According to GGA-PBEsol, a two-dimensional crystal of Sb4S3SeTe2 (remark: doubtful) has a conduction band minimum below the vacuum level of 4.57 eV. According to SevenNet-0+D3(BJ) (machine-learned potential), Bi3SbS6 in R3m has a volume of 25.0 Å³/atom. At the GW (G0W0 from PBEsol) level, zinc oxide (ZnO) (+2.4% [0001] uniaxial strain) shows a calculated band-gap energy of 1.78 eV. Measurements on unstrained ZnO (P63mc) find a band gap of 3.2 eV (300 K). According to GGA-PBE, chalcopyrite MgSiN2 in I-42d has a CBM effective mass of 0.43 mₑ.